Calculated properties

When one Br atom on free-standing graphene with a four-atom hole (one C and its three neighbours) whose 6 rim atoms each carry one H (atom at the site where it lands) is calculated with HSE06-D3(BJ) on r²SCAN+rVV10 geometries, the net magnetic moment is 1 μB.
When an O atom (bonded to 3 In and 1 Zn; to 2 In and 1 Zn without the defect; 2.50 Å from the defect) at interstitial H (charge -1; as H on metal; nearest metals In at 1.9 Å, In at 2.0 Å, Zn at 2.3 Å, Zn at 2.8 Å and In at 3.2 Å) in amorphous oxide with a metal composition of In:Ga:Zn = 3:1:2 is calculated with r²SCAN (remark: not checked against measurements; a learned potential made the glass; usually not the lowest form at this charge; without the cell's charged background, about 0.2 eV higher per unit of positive charge; with the core hole its sign may differ), the initial-state O 1s core-level binding energy shift relative to the O average in the defect-free film is -0.37 eV and the initial-state O 1s core-level binding energy shift relative to the same atom in the defect-free structure is -0.41 eV.
When a surface Si atom (bonded to F and 2 Si, and to O of the adsorbate; 1.4 Å below the adsorbate-free surface's top heavy atom) beside reacted HCOOH (inserted into a surface Si-Si bond) on Si(100)-(2×1), with one F on each dimer atom (coverage 0.85 per nm²) is calculated with r²SCAN+rVV10 (remark: other products may be lower), the bond length d(Si-F) is 1.60 Å, the shortest Si-Si bond distance is 2.32 Å, the longest Si–Si bond length is 2.36 Å and the bond length between surface Si and adsorbate O is 1.64 Å.
When the reaction H2* → 2 H* on Ru/Si-terminated CsCl-type RuSi(110) precovered with 14.4 Si per nm² (surface cell area 0.97 nm²) is calculated with r²SCAN+rVV10//rev-vdW-DF2 (remark: the same calculation in rev-vdW-DF2 missed its lab check on clean surfaces' barriers), the reaction barrier measured from the adsorbed reactant is 0.81 eV and the transition-state energy relative to the gas-phase reactant is 0.76 eV.
When gaseous SnCl3(NEtMe) (name: trichloro(ethylmethylamido)tin) is calculated with binary-encounter-Bethe (BEB) theory on G0W0 levels//ωB97X-D3(BJ) (remark: this method missed its lab check), the maximum total electron-impact ionization cross section is 24.5 Å².
We ran r²SCAN on an O atom (bonded to 1 Ga and 2 Zn; 3.39 Å from the defect) at interstitial H (charge -1; as a hydroxyl; nearest metals Zn at 2.6 Å, Ga at 2.6 Å, Zn at 2.7 Å, Zn at 2.8 Å and Ga at 2.9 Å) in non-crystalline Ga-Zn oxide of metal composition Ga:Zn = 1:1 (remark: such values missed their lab check; a learned potential made the glass; metals trap two of the electrons) and found that its ¹⁷O NMR quadrupolar coupling parameter C_Q is 4.16 MHz and its electric field gradient asymmetry parameter is 0.34.
When an ordered monolayer of the amine C12H27N (R-NH2 → RNH2*, R = dodecyl) on bare Ni(111) (3.85 molecules per nm², 1 per cell) is calculated with r²SCAN+rVV10 on rev-vdW-DF2 geometries (remark: not checked against measurements), the per-molecule reaction energy ΔE$_{r}$ (from the uncoated surface and gaseous reactant, ΔE$_{r}$ < 0 favorable) is -1.93 eV and the work function of the unfunctionalized surface is 5.00 eV.
We ran DD-r²SCAN on the complex formed by Al-site Zr and interstitial N (Zr$_{Al}$–N$_{i}$) in AlN (lowest formation energy configuration for each q) (remark: not checked against measurements) and found that its lowest principal value of the defect elastic dipole, q = +1, Fermi energy at the valence-band maximum (expansion positive) is 21.1 eV, its intermediate principal value of the elastic dipole tensor (positive = expansive) for charge state +1, Fermi level at the VBM is 22.3 eV and its P$_{1}$ in the +1 charge state for E$_{F}$ = E$_{v}$ (elastic dipole principal values ordered P$_{1}$ ≥ P$_{2}$ ≥ P$_{3}$, positive for dilatation of the crystal) is 32.5 eV.
We ran DD-PBE0 on r²SCAN+rVV10 geometries on TiO$_{2}$ in the rutile structure with Sc on 2 of the Ti sites and 1 O site left vacant in 24 formula units (lowest in energy of the arrangements tried, cell shape and volume relaxed, space group P1) (remark: not checked against measurements) and found that its calculated band gap E$_{g}$ is 3.35 eV.
When those unreacted O-H bonds that were held in place (3 per cell) around the step O-SiMe3* + ZrCl4 → O-ZrCl3* + SiMe3Cl (earlier: SiMe3(NMe2) binds at O-H and loses NMe2 as HNMe2) on α-cristobalite SiO$_{2}$(101) with a single-silanol density of 4.9 nm⁻² (cell area 1.6 nm²) is calculated with finite-field PBEsol (remark: not checked against measurements; each bond is taken as a local mode), the total IR absorption intensity of these bonds' stretches in the step's initial state (E-field along the surface normal) is 24 km/mol.
We ran r²SCAN+rVV10 on the etch step (*C)2CH2 → the surface without it + CH2(g) (CH2 leaving; once the site has reacted with 1 H2) on diamond(111), with one H on each top C atom (0.88 nm² cell) (remark: not checked against measurements; the path was followed in a higher electronic state) and found that its energy change to the adsorbed products prior to desorption is 3.52 eV.
We ran r²SCAN+rVV10//rev-vdW-DF2 on CH$_{3}$O on ruthenium(10-15) with a Me-amd precoverage of 2.4 per nm² (1.69 nm² cell, Me-amd: N,N'-dimethylacetamidinate) (remark: the same calculation in rev-vdW-DF2 missed its lab check on clean surfaces) and found that its formation energy referenced to gas-phase CH$_{4}$, H$_{2}$O and H$_{2}$ is 0.42 eV.
When an In atom (bonded to 6 O; to 5 O without the defect; 2.56 Å from the defect) at interstitial H (charge -1; as a hydroxyl; nearest metals Zn at 2.6 Å, Zn at 2.6 Å, In at 2.6 Å, In at 2.6 Å and Ga at 2.7 Å) in amorphous oxide with a metal composition of In:Ga:Zn = 5:1:3 is calculated with r²SCAN (remark: such values missed their lab check, which had only other elements; a learned potential made the glass; metals trap two of the electrons, and in HSE06 such forms are almost never as stable as charge +1; includes a lasting rearrangement of the glass), the ¹¹⁵In C_Q is -104 MHz and the electric field gradient asymmetry parameter is 0.82.
When an O atom (bonded to 3 In; 3.31 Å from the defect) at an O vacancy (charge 0; the missing O was bonded to 3 In; nearest metals In at 1.6 Å, In at 1.9 Å, In at 2.1 Å, In at 3.6 Å and In at 3.6 Å) in amorphous In-Zn oxide (In:Zn = 5:1) is calculated with LAK on r²SCAN geometries (remark: such values missed their lab check; a learned potential made the glass), the ¹⁷O NMR quadrupolar coupling parameter C_Q is 4.42 MHz.
We ran PBEsol on NbSi$_{2}$ in #180 (C40 crystal, stretched in the [0001] direction, cell otherwise free to relax) (remark: not checked against measurements; in r2SCAN an instability sets in before the peak) and found that its engineering tensile strain at peak stress is 20 %.
We ran PBEsol on intergranular diffusion of Sb along the Σ5 (210)[001] symmetrical tilt boundary in fcc Rh (remark: the same calculation in r2SCAN missed its lab check) and found that its E$_{seg}$ relative to the most stable bulk Rh site (negative = bound) is -0.80 eV.